Compound; Symmetry; System; Theory; Remark; Result
bare RuAl(110); -; "surface Ru atom (bonded to 6 Al and 4 Ru, and to Si of the adsorbate; 0.1 Å above the adsorbate-free surface's top heavy atom; one of 2 alike) beside reacted SiCl2 (split into ClSi (on Al and Ru) and Cl (on Al and Ru)), coverage 1.00 per nm²"; r2SCAN ΔSCF on r2SCAN+rVV10 geometries; "its lab check passed, but had no case like this; other products may be lower"; "core-level Ru 3d5/2 binding-energy shift (relative to the substrate's own line) 0.15 eV; initial-state part of the Ru 3d5/2 shift (relative to the substrate's own line) 0.13 eV; final-state (screening) part of the Ru 3d5/2 shift (relative to the substrate's own line) 0.02 eV"
a stack of MoSe2, WSe2 and WSe2 (bottom to top) in AbA CaC BcB stacking; -; sites lettered from the bottom, anions in capitals, strained to a common lattice; HSE06 on r2SCAN+rVV10 geometries; not checked against measurements; "valence band maximum relative to the vacuum above (at Γ) -5.278 eV; share of the valence band maximum on layer 1 from the bottom 17 %; share of the valence band maximum on layer 2 from the bottom 62 %; share of the valence band maximum on layer 3 from the bottom 21 %; conduction band minimum relative to the vacuum above (at K) -3.695 eV; share of the conduction band minimum on layer 1 from the bottom 100 %"
loss of neutral H₂O from BCl(OH₂)⁻ to form BCl⁻ in the gas phase; -; -; ωB97M-V//ωB97X-D3(BJ); "not checked against measurements; the ion is at best metastable"; dissociation energy at 0 K 0.53 eV
the gas-phase reaction SiF3N(CH3)2 → SiF3NCH3 + CH3; -; -; ωB97M-V//PBE0-D3(BJ); -; reaction enthalpy at 298 K 372.8 kJ/mol
MoOF(a) → MoO(a) + F(a) on the Mo(110) facet; -; -; harmonic transition-state theory on RPBE//rev-vdW-DF2; -; "log10 of the forward rate constant in s⁻¹ (200 °C) 2.8; log10 of the forward rate constant in s⁻¹ (300 °C) 4.5; log10 of the forward rate constant in s⁻¹ (400 °C) 5.7; log10 of the backward rate constant in s⁻¹ (300 °C, per site at unit coverages) 11.0"
F on O's site in amorphous InGaZnO4 of low density (4.75 g/cm³); -; at an O site originally bonded to Ga at 1.80 Å, Zn at 1.91 Å, Zn at 2.10 Å; HSE06 (relaxed in HSE06); "a learned potential made the glass; not checked against measurements; one site in one model"; "reaction energy of filling the O vacancy (negative if favourable) (from ½F2, charge 0 when empty and +1 when filled, Fermi level at the conduction band minimum) -3.82 eV; reaction energy of filling the O vacancy (negative if favourable) (from ½F2, charge +2 when empty and +1 when filled, Fermi level at the conduction band minimum) -5.92 eV"
Rh(C2H4)2Cp adsorbed on Rh(111) precovered with 1.9 (Cp) per nm²; -; supercell area of 1.57 nm²; rev-vdW-DF2; -; "net Bader charge on the adsorbate -0.13 e; work function change on adsorption -0.17 eV; highest harmonic wavenumber of the adsorbate 3106 cm-1"
gaseous Ir(chd); -; name: (1,3-cyclohexadiene)iridium; ωB97M-V//ωB97X-D3(BJ); -; "Ir 6s share of the orbital emptied by vertical ionization 50 %; C 2p share of the orbital emptied by vertical ionization 21 %; Ir 5d share of the orbital emptied by vertical ionization 19 %; share of the orbital emptied by vertical ionization that lies outside the free atoms' occupied shells 8 %; root-mean-square radius of the orbital emptied by vertical ionization 1.9 Å"
corundum (aluminum oxide); -; Pᵢ migration, path: the lowest for long-range travel, charge -1; r2SCAN; "a rival form or path lies close; not checked against measurements"; "migration barrier at a hydrostatic volume change of -1.5% 1.387 eV; migration barrier at a hydrostatic volume change of +1.5% 1.091 eV; migration barrier at -2% biaxial strain in the (001) plane 1.141 eV; migration barrier at +2% biaxial strain in the (001) plane 1.377 eV; migration barrier at -1% strain under uniaxial stress along [100] in the most favourable orientation 1.199 eV; migration barrier at +1% strain under uniaxial stress along [100] in the most favourable orientation 1.236 eV"
amorphous SiO₂ with 4.1×10¹⁴ OH/cm²; -; "reaction [C2H3O2]* + Zr(NMe2)4 → NMe2* + [C2H3O2]Zr(NMe2)3 (Zr(NMe2)4 = tetrakis(dimethylamido)zirconium) at a full inhibitor layer of acetic acid (bound by AcOH + OH* → C2H3O2* + H2O; 3.4 per nm²), surface cell area 1.45 nm²"; r2SCAN+rVV10; "not checked against measurements; one patch of a glass that a learned potential made; the slab has a lower form"; "reaction energy (from the separated reactants to the adsorbed products) -1.58 eV; reaction energy (from the separated reactants to the separated products) -0.60 eV"
Ir3/Ir(111); -; most stable isomer not lying flat on the surface; r2SCAN+rVV10; -; "shortest Ir-Ir distance within the cluster 2.31 Å; shortest distance to a surface Ir atom 2.46 Å; net Bader charge on the cluster -0.05 e; net Hirshfeld spin moment on the cluster 1.2 μB; adhesion energy against the free cluster frozen in this shape (positive if bound) 9.33 eV"
Hf₂Si₂O₅N₂ (amorphous); -; reaction Hf-O + H2O → Hf-OH + H-O of one molecule with one Hf-O bond, for cleavage of one typical 2.11 Å bond between the attacked Hf center with 4 O and 2 N ligands and a leaving O shared by 1 Si and 2 Hf at 97 and 100 degrees to that bond; r2SCAN+rVV10; "a learned potential made the glass; other bonds change too"; zero-point correction to the energy of the molecule beside the bond before it reacts (relative to the free gas and the empty glass) 0.09 eV
[Ga(H₂O)₆]³⁺(aq) + H₂PO₂⁻(aq) ⇌ [Ga(H₂PO₂)(H₂O)₅]²⁺(aq) + H₂O; -; ligand, in any protonation state: hypophosphite; LC-ωPBE-D3(BJ)/SMD//B3LYP-D4 with no outer waters; "the same calculation in ωB97M-V/SMD missed its lab check; the method's mean absolute error on like measurements is 8.8 log units"; log10 of the binding constant at 25 °C 13.1
InP (110) surface, bare before adsorption, with 10.9 × 10¹⁴ H atoms/cm² adsorbed; -; reaction 1/2 H2(g) → H(surface), 1.47 nm² supercell; HSE06//r2SCAN+rVV10; "r2SCAN+rVV10 missed its lab check on metals; a rebuilt layer, which a real surface needn't reach"; "mean reaction energy (from zero up to this coverage) -0.08 eV; mean reaction energy (from 8.2 per nm² up to this coverage) 0.36 eV"
amorphous GaZnO_x (Ga/Zn = 1/2); -; "Ga atom (with a share of the trapped electrons; neighbours O at 1.89, 1.89 and 1.98 Å; nearest metal Zn at 2.38 Å; 2.68 Å from the defect) at interstitial H (charge -1; as a hydroxyl; nearest metals Ga at 2.3 Å, Zn at 2.4 Å, Ga at 2.7 Å, Ga at 2.8 Å and Zn at 2.9 Å)"; r2SCAN; "such values missed their lab check; a learned potential made the glass; metals trap two of the electrons, and in HSE06 such forms are almost never as stable as charge +1"; "quadrupole coupling C_Q of ⁷¹Ga -20.3 MHz; field-gradient asymmetry η 0.77"
reaction TiClBr₃(g) → TiClBr₂(g) + Br(g); -; -; B2GP-PLYP-D3(BJ)//ωB97X-D3(BJ); not checked against measurements; bond dissociation energy at 0 K 3.50 eV
methyl-terminated OSG (SiCOH) with Me/Si ≈ 0.67 (Si₂₇C₁₈O₄₅H₅₄ cell); -; one Kr atom, diffusion bottleneck in a single cell, its center 1.54 Å from the closest atom of the guest-free glass, closest contact d(Kr–H) = 2.74 Å; PBE0-D3(BJ) on r2SCAN+rVV10 geometries; "not checked against measurements; the glass is a bond-switching model"; "barrier to permeation (highest point of the easiest path through the glass, relative to the free gas) 0.71 eV; barrier to diffusion (highest point of the easiest path through the glass, relative to the lowest site) 0.84 eV"
the reaction Ru(chd)(CO)3* + O* → Ru(cyclo[CH2CHCHCHCHCH])(CO)3* + OH* on Ru(0001) precovered with 5.0 O per nm²; -; 1.59 nm² cell, chd: 1,3-cyclohexadiene; optB88-vdW//rev-vdW-DF2; "the same calculation in rev-vdW-DF2 missed its lab check on clean surfaces' barriers; the clean surface's cell may differ in width"; energy of the transition state less that on the clean surface, both relative to the gas 0.85 eV
loss of one H atom from adsorbed CH₃CCH to the N/Ti-terminated TiN(100) surface, leaving CH₂CCH* and H*; -; -; RPBE//rev-vdW-DF2; -; energy of the transition state relative to the gas-phase reactant 1.30 eV
Pca2₁ HfO₂ with 6.25% Ti on the cation sites; -; (001) thin film under +1% epitaxial strain, equal biaxial, one Hf₃₀Ti₂O₆₄ SQS supercell, single-domain, Cartesian 1 along the longest lattice vector of the polar cell, 3 along +P with fluorite as the zero of polarization; r2SCAN; not checked against measurements; piezoelectric constant d33,f of a clamped film (along its normal) -5.19 pm/V
the aqueous cleavage of the Si-Sb bond of SiH2(OH)-SbH2 (a cluster model of antimony-doped silicon) by HF2⁻; -; 3 further explicit waters, etchant at 1 mol/L, associative path; LC-ωPBE-D3(BJ)/SMD//B3LYP-D4; this method missed its lab check; "Gibbs energy of the reactant complex relative to the separated reactants (25 °C) 20.2 kJ/mol; Gibbs energy of the first intermediate relative to the separated reactants (adduct, 25 °C) 33.9 kJ/mol; Gibbs energy of the second intermediate relative to the separated reactants (with the bond broken and a new group on the center, 25 °C) 24.8 kJ/mol; Gibbs energy of the third transition state relative to the separated reactants (H transfer, 25 °C) 38.4 kJ/mol; Gibbs energy of the product complex relative to the separated reactants (25 °C) -67.9 kJ/mol"
interstitial oxygen near the interface between amorphous Al₂O₃ and the underlying amorphous InGa₃Zn₂O₈; -; 2.9 Å deep in the amorphous Al₂O₃ measured from interface #2, number of Al bonds 4 for charge +2 e and 3 for charge -2 e; HSE06; one site in one model; "net spin moment (charge state -2) 0.00 μB; length of the O atom's shortest bond, to Al (charge state -2) 1.749 Å; intrinsic atomic orbital (IAO) charge of the O atom (charge state -2) -0.92 e"
4H-silicon carbide; P6₃mc; Ti at the Si position, 4H polytype, charge -1, spin 1/2, on the quasi-cubic site of Si, about C1 symmetry, nucleus: Si with 4 C at 1.83 to 1.90 Å, 3.13 Å from the atom with the most spin; HSE06; "not fully relaxed; sensitive to the k-mesh"; "net spin on the atom (in its Voronoi cell) 0.009 electrons; net s spin on the atom (in its PAW sphere) 0.003 electrons; net p spin on the atom (in its PAW sphere) 0.004 electrons"
single Zn atom adsorbed on Ni(111); -; -; transition-state theory on RPBE; "the same calculation in r2SCAN+rVV10 missed its lab check on barriers; only a scale, as the barrier is under 3 kT"; "rate per path of hopping in the easiest direction (25 °C) 1.7e+11 s⁻¹; rate per path of hopping in the easiest direction (100 °C) 2.6e+11 s⁻¹; rate per path of hopping in the easiest direction (250 °C) 4.3e+11 s⁻¹; rate per path of hopping in the easiest direction (400 °C) 5.6e+11 s⁻¹"
the transition state of the gas-phase abstraction Hf(N(CH3)2)4 + H → Hf(CH3NCH2)(N(CH3)2)3 + H2; -; doublet path; ωB97X-D3(BJ); -; "magnitude of the imaginary frequency 1090 cm-1; total Hirshfeld charge on the first reactant's atoms 0.07 e; net spin population on the first reactant's atoms 0.48"
tantalum hemicarbide; P-3m1; W in solid solution, chemical-potential range limited by precipitation of the pure elements or by vacancies forming spontaneously, without other compounds as competing phases; PBEsol on r2SCAN geometries; not checked against measurements; "equilibrium activation energy of diffusion as an interstitial, from its most stable site (Ta-rich) 9.97 eV; equilibrium activation energy of diffusion as an interstitial, from its most stable site (C-rich) 10.97 eV"
(Al, F) co-doped rutile TiO₂ with 1 Al replacing Ti and 1 F replacing O in 8 formula units; -; lowest-energy configuration found, (110) film under +2% biaxial strain, space group P1; r2SCAN+rVV10; not checked against measurements; "effective coordination number of Ti 5.5; largest displacement of Ti from its ideal site 0.21 Å; largest displacement of O from its ideal site 0.09 Å; largest displacement of F from its ideal site 0.11 Å"
6-atom Nb cluster on the Cu(111) surface; -; no reaction with the surface; PBEsol; "the same calculation in r2SCAN+rVV10 missed its lab check; a larger cell may hold a lower, longer shape"; energy of the heaped or upright form less the flat-lying form 0.49 eV
polar orthorhombic ZrO₂ (space group 29) with cation-site Co at 9.38% and compensating O vacancies on 4.69% of the O sublattice; -; fully relaxed Zr₂₉Co₃O₆₁ supercell, one special quasi-random structure; r2SCAN+rVV10; -; "effective coordination number of Co 5.2; mean bond length of Co 2.075 Å; effective coordination number of Zr 6.5; mean bond length of Zr 2.133 Å; effective coordination number of O 3.4; mean bond length of O 2.130 Å"
Ni_6 cluster on the clean MgO(100) surface; -; most stable isomer not lying flat on the surface; r2SCAN+rVV10; -; "shortest Ni-Ni distance within the cluster 2.27 Å; shortest distance to a surface O atom 1.96 Å; net Bader charge on the cluster -0.45 e; net Hirshfeld spin moment on the cluster 4.3 μB; adhesion energy against the free cluster frozen in this shape (positive if bound) 4.43 eV"
amorphous Ta₂O₅ with 4.7×10¹⁴ OH/cm²; -; reaction O-H* + MoOCl4 → O-MoOCl3* + HCl, cell footprint 1.27 nm², gas pressure set to 10 Pa; transition-state theory on rev-vdW-DF2//r2SCAN+rVV10; "not checked against measurements; one patch of a glass that a learned potential made; other bonds change too; the slab has a lower form"; "Arrhenius activation energy of desorption of the gaseous product (250 °C) 0.38 eV; log10 of the rate constant of desorption of the gaseous product in s⁻¹ (250 °C) 11.4"
monoclinic hafnia; -; S at the O position, O site with 3 Hf ligands, mean bond length 2.08 Å, net spin moment 0 μB when the charge is +6 and 1 μB when it is +5, metastable geometry at charge +6; HSE06; "it has rearranged away from the named sites; the same atoms are lower as another defect; one charge is never the lowest (negative U); an unsure charge correction; the host also self-traps holes; such energies were too low in their lab check"; vertical photoionization energy (hole release from charge +6) 3.73 eV